DFT results

UPd2In in Fm-3m by r²SCAN => density 11.67 g/cm^3, energy above the lowest-energy combination of other phases 34 meV per atom, cohesive energy 4.54 eV/atom, total DOS at the Fermi energy 1.16 per eV per atom